Calculated properties

SrCaSn₂Te₂S₂ (P2/m) by HSE06 -> formation energy -1.0 eV per atom
NbMo₂Se₂Te₄ (P6̄m2) by rVV10 -> formation energy -0.4 eV per atom
Cu₂ZnBr₄ (P4̄2m) by HSE06 -> formation energy -0.8 eV per atom
rhombohedral BiAlO₃ (R3c) by LDA -> formation energy -2.5 eV per atom
Zr₂Mo₂CN₃ (Cmmm) by r2SCAN -> formation energy -0.9 eV per atom
Ti₃NbNi₂ (Fmm2) by r2SCAN+rVV10 -> formation energy -0.3 eV per atom
GaAlAsSb (P3m1) by r2SCAN -> formation energy -0.4 eV per atom
FeIr₄ (I4/m) by PET-OMat-S (machine-learned potential) (remark: not the ground state) -> formation energy -0.1 eV per atom
CaAuSi (Pmma) by PBEsol -> formation energy -0.6 eV per atom
CsLiZnO2 (P3m1) by r2SCAN -> formation energy -1.6 eV per atom
Co₂Ge₂Si (P3̄m1) by HSE06 -> formation energy 0.0 eV per atom
CuHg2AlTe4 (I-4) by PET-MAD-S 1.6 (machine-learned potential) -> formation energy -0.3 eV per atom
CdZn3Se3Te (P3m1) by LDA (remark: doubtful: it includes the strain energy of another functional's geometry) -> formation energy -0.5 eV per atom
Rb3KS2 (P-4m2) by MS2 (remark: doubtful: it includes the strain energy of another functional's geometry) -> formation energy -1.1 eV per atom
WMoO₆ (R3m) by AM05 (remark: doubtful: it includes the strain energy of another functional's geometry) -> formation energy -2.0 eV per atom
ZnIn₂SnN₄ (Pmm2) by r2SCAN -> formation energy 0.0 eV per atom